Calculated properties

compound  symmetry  method  formation energy [eV/atom]
CaCoOS  Cmc21  r2SCAN+rVV10  -1.92
intermetallic Pd8Ag  I4/mmm  SevenNet-l3i5 (machine-learned potential)  -0.01
intermetallic HfZrZnAg  P4mm  DFT (PBEsol)  -0.14
wurtz-kesterite ZnAg2SiS4  -  DFT (PBEsol)  -0.52